When S<sub>C</sub> in cubic carbon (C) in Fd-3m, no. 227 is calculated with r²SCAN, the nearest-neighbour S–C distance, charge state +2 is 1.69 Å, the off-center distance of the S dopant, charge state +2 is 0.00 Å, the nearest-neighbour S–C distance, charge state +1 is 1.70 Å, the off-center distance of the S dopant, charge state +1 is 0.09 Å, the nearest-neighbour S–C distance, charge state 0 is 1.70 Å and the off-center distance of the S dopant, charge state 0 is 0.20 Å.